Calculated properties

## polar orthorhombic (Pca21) Hf0.5Zr0.5O2 with Ga on 12.5% of the cation sites and Ta on 12.5% of the cation sites, stress-free, one quasi-random Hf12Zr12Ga4Ta4O64 cell, uniform polarization reversal through the tetragonal structure
DFT-LDA results
remark: not checked against measurements; the tetragonal structure is distorted
switching barrier: 21.5 meV per formula unit
energy of the reversed state relative to the start, with the dopants left in place: -5.9 meV per formula unit
spontaneous polarization (half the charge switched along c): 44.9 μC/cm²

## InAl7N8 [Cm], interstitial Li, an ordered alloy
DD-RSH-CAM results
remark: a lower state may be missing; this method missed its lab check
highest stable charge: 1 e
lowest stable charge: 0.00 e

## amorphous Si28B6P4O75 (BPSG, 3 B : 2 P : 14 Si), reaction P=O + H2O → P(OH)-OH of one molecule with one P=O bond, at one 1.45 Å bond chosen for a low-energy saddle point, where the P under attack has 4 O neighbours and the O of the double bond has 1 P
r2SCAN+rVV10 results
remark: not checked against measurements; the glass is a bond-switching model; other bonds change too
energy of the molecule beside the bond before it reacts (relative to the free gas and the empty glass): -0.07 eV

## AlN, Fe substituting for Al, energetically preferred configuration in each charge state
DD-r2SCAN results
remark: not checked against measurements
lowest principal value of the elastic dipole (positive if it expands the crystal) (charge 0): 3.6 eV
middle principal value of the elastic dipole (positive if it expands the crystal) (charge 0): 4.1 eV
highest principal value of the elastic dipole (positive if it expands the crystal) (charge 0): 4.1 eV